Computed values

Task: estimate the HSE06 at r²SCAN's lattice result for the selenium–carbon complex (Se_As–C_As) in ZB gallium monoarsenide (charge 0, Cs symmetry).
Answer: ⟨d(C–Ga)⟩ (defect C, 4 neighbors, 64-site cell, 1 k-point) 2.047 Å